DFT results

Q: What does PBEsol give for Nb4CoAs (P4/mcc)?
A: The elastic modulus C33 is 345.1 GPa, the elastic modulus C44 is 98.63 GPa, the polycrystalline Poisson's ratio ν (Hill average) is 0.286, the isotropic aggregate VP is 6.167 km/s, the transverse elastic wave velocity in the polycrystal is 3.375 km/s and the θD from the mean sound velocity is 445.2 K.

Q: What does r2SCAN give for a 2D slab of CaOBr (C2/m) (1L)?
A: The electron affinity χ is 4.15 eV.

Q: What does PBEsol give for the (001) surface of Ti2RhSi2 (C2/m) (7.9 Å film)?
A: The surface energy per unit area is 2.38 J m⁻².

Q: What does r2SCAN give for the (11-20) KGdS2 surface (R-3m) (slab thickness = 6.1 Å)?
A: The electron affinity χ is 2.45 eV.

Task: estimate the r2SCAN-L result for neutral F in an interstitial position (F_i) in TlIrCrO6 (P312) (27-atom supercell, elemental reference states) (remark: doubtful: it includes the strain energy of another functional's geometry).
Answer: E_form 0.62 eV

Task: estimate the HSE06 result for a neutral Pb vacancy defect (Vac_Pb) in a sheet of CaPb2Br6 (27 atoms per supercell).
Answer: thickness d from the bottommost to the topmost atom 3.429 Å, average displacement of first-nearest-neighbor atoms away from the defect site 0.112 Å and greatest distance moved by any host atom 0.477 Å

Task: estimate the HSE06 result for a neutral Ba vacancy defect (Vac_Ba) in BaInO3 (Pm-3m) (35 atoms per supercell).
Answer: DOS near EF (about ±0.4 eV) 0.780 states/eV per atom

Task: estimate the HSE06 result for NpIr2Si2 (P4/nmm) (remark: not the ground state).
Answer: total magnetic moment per atom 0.78 μB per atom

Task: estimate the r2SCAN result for a H-on-O substitution (H_O) in AuOCl (gold oxychloride) (R-3) (1-in-12 replacement).
Answer: total spin magnetic moment of the cell 1 Bohr magnetons and max. atomic spin moment ms 0.200 Bohr magnetons

Q: What does r2SCAN+D3(BJ) give for a 2D slab of P (phosphorus) (P-3m1) (number of layers: 3)?
A: The cleaving energy is 0.30 J m⁻².

Task: estimate the PBEsol result for a neutral Cu vacancy defect (Vac_Cu) (10-fold site) in SrCu12 (C2/m) (in the copper-rich limit, using a cell of 26 atoms).
Answer: E_form 1.22 eV

Task: estimate the optB88-vdW result for an Ag-on-Ru substitution (Ag_Ru) in YRuGa5 (P4/mmm) (1-in-4 replacement) (remark: doubtful: it includes the strain energy of another functional's geometry).
Answer: substitution energy 1.39 eV

Q: What does HSE06 give for the (100) BaMg2AgZn surface (I4mm) (slab thickness = 4.6 Å)?
A: The vacuum work function is 2.77 eV.

Q: What does N12-SX give for a sheet of HfTiSnS6 (R3) (2 layers) (remark: doubtful: the cells may differ in a second way, such as a distortion that only some of them made, so their differences needn't come from the stated change)?
A: The computed direct gap Eg,dir is 1.834 eV.

Q: What does r2SCAN give for a neutral V-on-Ir antisite (site 1 of 2) in VCrIr6 (P-6m2) (24-atom cell, from the pure elements)?
A: The E_form is -0.27 eV.

Task: estimate the vdW-DF-cx result for an Ir-on-W substitution (Ir_W) in WO3 (tungsten(VI) oxide) (Pm-3m) (1-in-8 replacement) (remark: doubtful: the moment doesn't fit the electron count, so bands are partly filled on this k-mesh).
Answer: total spin magnetic moment of the cell 2.333 Bohr magnetons and max. atomic spin moment ms 0.852 Bohr magnetons

Task: estimate the HSEsol result for La2FeZnC (P4/mmm).
Answer: elastic modulus C33 315.8 GPa, elastic modulus C44 30.06 GPa and polycrystalline Poisson's ratio ν (Hill average) 0.283

Q: What does HSE06 give for a neutral Sr vacancy in SrAg2SeTe (P3m1) (30-atom cell)?
A: The computed widest DOS gap near the Fermi level EF is 1.144 eV and the computed energy of the lowest unoccupied state relative to the highest occupied state is 0.000 eV.

Task: estimate the PBEsol result for a Sb-on-Ge substitution (Sb_Ge) in Zr4NiGe (I422) (1-in-4 replacement).
Answer: DOS near EF (about ±0.4 eV) 1.105 states/eV per atom

Task: estimate the HSE06 result for the (101) Ti4Ru5Ge surface (P4/mmm) (slab thickness = 9.0 Å).
Answer: vacuum work function 3.56 eV

Q: What does LDA give for Y2FeRu3As2P2 (C2) (remark: doubtful: it includes the strain energy of another functional's geometry)?
A: The E_mix (ref. YRu2AsP and YFe2AsP, both I4mm) is 17.86 meV/atom.

Q: What does PBEsol give for Pd5Au3 (Cmmm)?
A: The K0 is 194 GPa.

Task: estimate the SevenNet-0 (machine-learned potential) result for the (11-20) ordered In0.5Ga0.5O surface (R-3m) (slab thickness = 9.0 Å).
Answer: surface energy per unit area 0.57 J m⁻²

Q: What does r2SCAN give for the (010) double perovskite La2NiTiO6 surface (slab thickness = 5.5 Å)?
A: The ionization energy is 4.84 eV.